Calculated properties

Q: What does LAK on r2SCAN geometries give for a Zn atom (bonded to 4 O; 3.85 Å from the defect) at interstitial H (charge +1; as a hydroxyl; nearest metals Zn at 2.4 Å, Zn at 2.4 Å, Zn at 2.5 Å, Zn at 2.5 Å and Zn at 2.7 Å) in a-GaZnO (Ga:Zn = 1:5) (remark: such values missed their lab check; a learned potential made the glass)?
A: The ⁶⁷Zn quadrupole coupling constant (C_Q) is -6.8 MHz.